Calculations on Mn₄Ir₇Ge₆ (space group Im3̄m, No. 229) with DFT-PBEsol yield a formation enthalpy of -0.17 eV atom⁻¹. With r2SCAN+rVV10, we obtain for Te₂₄O₄₉ (space group P1, No. 1) a formation enthalpy of -1.10 eV atom⁻¹. With DFT-r2SCAN, we obtain for double perovskite Sr₂CoNbO₆ (space group Fm3̄m, No. 225) a formation enthalpy of -2.77 eV atom⁻¹. Calculations on BaLuGaTaN₃ (space group Cmcm, No. 63) with DFT-r2SCAN yield a formation enthalpy of -1.30 eV atom⁻¹. Calculations on Ta₁₈W₁₂TlIn₅ (space group Pmm2, No. 25) with DFT-r2SCAN yield a formation enthalpy of -0.05 eV atom⁻¹. With DFT-r2SCAN, we obtain for Ba₃PdRu₂O₉ (space group P6₃/mmc, No. 194) a formation enthalpy of -1.93 eV atom⁻¹. With DFT-r2SCAN, we obtain for Sc₂MoAl₃ (space group R3̄m, No. 166) a formation enthalpy of -0.46 eV atom⁻¹. With r2SCAN+D4, we obtain for AlMo₃Si₂ON₈H₃ (space group Cm, No. 8) a formation enthalpy of -1.06 eV atom⁻¹. Calculations on Cu17Au5Bi2 (space group I4/mmm) with DFT-r2SCAN yield a formation enthalpy of 0.00 eV atom⁻¹. Calculations on TaNbO₅ (space group Pnma, No. 62) with DFT-r2SCAN yield a formation enthalpy of -2.95 eV atom⁻¹. With DFT-r2SCAN, we obtain for NiCuC (space group P-3m1) a formation enthalpy of 0.23 eV atom⁻¹. With DFT-r2SCAN, we obtain for Ba₄SiSb₄ (space group P4₂/nmc, No. 137) a formation enthalpy of -1.06 eV atom⁻¹. Calculations on Ti₂TaGa₂C₂ (space group P3̄m1, No. 164) with DFT-r2SCAN yield a formation enthalpy of -0.72 eV atom⁻¹. With r2SCAN+rVV10, we obtain for NaTh₂Ga₂Ge₂N₂ (space group P3̄m1, No. 164) a formation enthalpy of -0.96 eV atom⁻¹. Calculations on cubic GaN with DFT-r2SCAN yield a formation enthalpy of -0.65 eV atom⁻¹. Experimentally, GaN (P63mc) has a formation enthalpy of -160 kJ/mol. With DFT-r2SCAN, we obtain for Ti₅AlSb₃ (space group Cmcm, No. 63) a formation enthalpy of -0.45 eV atom⁻¹. With DFT-HSE06, we obtain for SrMn₁₅TeS₁₅ (space group R3m, No. 160) a formation enthalpy of -1.17 eV atom⁻¹. With r2SCAN+rVV10, we obtain for Ca₄PrTb₃Al₄Te₁₆ (space group P1̄, No. 2) a formation enthalpy of -1.33 eV atom⁻¹. Calculations on RbNb₃Mo₂O₁₄ (space group Imm2, No. 44) with DFT-HSE06 yield a formation enthalpy of -2.35 eV atom⁻¹. With DFT-r2SCAN, we obtain for La₂GaAlO₆ (space group C2/m, No. 12) a formation enthalpy of -3.29 eV atom⁻¹. With DFT-r2SCAN, we obtain for Ca2HfO3 (space group P63/mmc) a formation enthalpy of -2.96 eV atom⁻¹. With DFT-r2SCAN, we obtain for Th₃PaC₄ (space group Cm, No. 8) a formation enthalpy of -0.32 eV atom⁻¹. Calculations on Mg₂₃Cd₇AuGaO₃₂ (space group Cm, No. 8) with r2SCANh yield a formation enthalpy of -2.38 eV atom⁻¹. With DFT-r2SCAN, we obtain for La₂WMoN₆ (space group C2, No. 5) a formation enthalpy of -1.12 eV atom⁻¹. Calculations on Be₃BPON₄ (space group P2₁, No. 4) with r2SCAN+rVV10 yield a formation enthalpy of -1.57 eV atom⁻¹. Calculations on Cs₂₃AlTh₁₂Se₃₆ (space group Cm, No. 8) with HSEsol yield a formation enthalpy of -1.70 eV atom⁻¹. With DFT-r2SCAN, we obtain for L10 MnGa (space group P4/mmm) a formation enthalpy of -0.24 eV atom⁻¹. Calculations on YbPtInGa (space group Pnma) with DFT-r2SCAN yield a formation enthalpy of -0.88 eV atom⁻¹. With DFT-r2SCAN, we obtain for Zr₅ZnSn₃ (space group P6₃/mcm, No. 193) a formation enthalpy of -0.64 eV atom⁻¹. With DFT-r2SCAN, we obtain for YAu₃Zn₂ (space group Cmmm, No. 65) a formation enthalpy of -0.54 eV atom⁻¹. Calculations on Ga₂GeS (space group I4̄2d, No. 122) with r2SCAN+rVV10 yield a formation enthalpy of -0.37 eV atom⁻¹. Calculations on Ni₃Pt₇Si (space group Cmcm, No. 63) with DFT-r2SCAN yield a formation enthalpy of -0.17 eV atom⁻¹.